{"formula": "tetragonal Pt2Ni9Ge", "sg": "P4/mmm", "xc": "r2SCAN", "net magnetic moment [μB/atom]": 0.51}